PBEsol ΔSCF on r2SCAN+rVV10 geometries run on (101) surface of α-cristobalite SiO2 with a single-silanol density of 4.9 nm⁻², C atom (in C9H23HfN3; bonded to 2 H, N and C; one of 2 alike) of the adsorbed product of the step O-Hf(NEtMe)3* + H → O-Hf(NEtMe)2(NMeCHMe)* + H2 (earlier: Hf(NEtMe)4 binds at O-H and loses NEtMe as HNEtMe), coverage 0.61 × 10¹⁴ cm⁻² (remark: not checked against measurements; the product may have lower forms) finished: core-level C 1s binding-energy shift (relative to C bonded to 2 H, N and C in gaseous Hf(NEtMe)4) = -0.35 eV
HSE06 ΔSCF on r2SCAN+rVV10 geometries run on amorphous HfO2 with 6.7 OH per nm², C atom (bonded to 2 H and 2 C; one of 2 alike) of intact adsorbed butanal, coverage 0.84 per nm² (remark: not checked against measurements; one small patch, and a learned potential made the glass; a bond of the surface opens) finished: core-level C 1s binding-energy shift (relative to C bonded to 2 H and 2 C in gaseous butanal, 1.52 and 1.52 Å from its heavy neighbours) = -1.43 eV
r2SCAN ΔSCF on r2SCAN+rVV10 geometries run on pristine ruthenium (0001) substrate, C atom (in C3NiO3; bonded to O and Ni, and to Ru of the surface; one of 2 alike) of the adsorbed product of the step Ni(CO)4 → Ni(CO)3* + CO*, coverage 0.99 × 10¹⁴ cm⁻² (remark: not checked against measurements; the product may have lower forms) finished: core-level C 1s binding-energy shift (relative to C bonded to O and Ni in gaseous Ni(CO)4, after adding the adsorbate-free surface's work function) = -3.35 eV, initial-state part of the C 1s shift (relative to C bonded to O and Ni in gaseous Ni(CO)4, after adding the adsorbate-free surface's work function) = -0.07 eV, final-state (screening) part of the C 1s shift (relative to C bonded to O and Ni in gaseous Ni(CO)4, after adding the adsorbate-free surface's work function) = -3.28 eV